rutile GeO2 (P42/mnm), oxygen–germanium divacancy (VO–VGe), charge -2, atom: Ge with 6 O at 1.76 to 1.99 Å, 2.7 Å from the defect
functional: PBEsol ΔSCF on r2SCAN geometries
remark: such values missed their lab check
Ge 2p core-electron binding energy shift (ΔCEBE) relative to the pristine lattice: -1.35 eV

gaseous YCl2⁻, singlet, anion of: yttrium dichloride
functional: ωB97X-D3(BJ)
ZPE: 0.038 eV

B2 ScAg (Pm-3m), r2SCAN structure
functional: LAK
ρ₀λ product (constant mean free path approximation): 9.53 ×10⁻¹⁶ Ω m²

a-Al2O3 with a surface OH coverage of 7.2 per nm², reaction [C5H9O2]* + MoO2Cl2 → Cl* + [C5H9O2]MoO2Cl at a full inhibitor layer of pivalic acid (bound by tBuCOOH + OH* → C5H9O2* + H2O; 3.6 per nm²), less one molecule per cell,, 1.11 nm² surface unit cell
functional: rev-vdW-DF2//r2SCAN+rVV10
remark: not checked against measurements; one patch of a glass that a learned potential made; the slab has a lower form
reaction energy between isolated reactants and isolated products: 1.20 eV

the gas-phase reaction AlMe2(StBu) → AlMe2(SH) + Me2C=CH2
functional: ωB97M-V//PBE0-D3(BJ)
remark: not checked against measurements
one-step enthalpy of the transition state relative to the reactants at 298 K: 235.9 kJ mol⁻¹
one-step Gibbs energy of the transition state relative to the reactants at 298 K and 1 bar: 228 kJ mol⁻¹
one-step Gibbs energy of the transition state relative to the reactants at 500 K and 1 bar: 225 kJ mol⁻¹
one-step Gibbs energy of the transition state relative to the reactants at 700 K and 1 bar: 222 kJ mol⁻¹

InGaZnO4 with an amorphous structure, In atom (bonded to 5 O at 2.05 to 2.18 Å), quenched, defect-free, sample ID 5
functional: r2SCAN with semicore states
remark: such values missed their lab check, which had only other elements; a learned potential made the glass
¹¹⁵In nuclear quadrupole coupling constant (C_Q): -102 MHz

C15 LaRh2 (Fd-3m), r2SCAN structure
functional: LAK + Boltzmann transport with a constant mean free path
remark: the same calculation in r2SCAN missed its lab check
ordinary Hall coefficient for ωcτ ≪ 1 at 295 K (RH < 0 for electrons): 2.54 ×10⁻¹⁰ m³/C

3C-SiC (F-43m), Cu on Si's site, neutral, 3 unpaired electrons, 1e20 defects/cm³
functional: HSE06 (partly with r2SCAN force constants) + T-matrix and Boltzmann transport
remark: the same calculation in r2SCAN missed its lab check; leaves out scattering by the defect's spin or reorientation; may not be converged in the phonon mesh; from a small supercell, whose images affect the defect strongly
lattice thermal conductivity at room temperature with a boundary scattering length of 20 nm: 30.3 W/(m K)
lattice thermal conductivity at room temperature with a boundary scattering length of 100 nm: 65.5 W/(m K)
lattice thermal conductivity at room temperature with a boundary scattering length of 1000 nm: 110 W/(m K)